{"formula": "cubic ordered BaTe₀.₂₅S₀.₇₅", "sg": "Pm-3m", "xc": "MS2", "calculated energy band gap [eV]": 2.2}